Q: What does PBE give for rhombohedral La₂O₆RuTi (R-3) (remark: doubtful)?
A: The orientationally averaged effective hole mass (harmonic average) is 4.492 m_e.

Q: What does r2SCAN give for C40 TaSi2 (P6422) (-2.25% biaxial strain in the (11-20) plane)?
A: The N(E) within ~0.2 eV of EF is 0.294 states/eV per atom.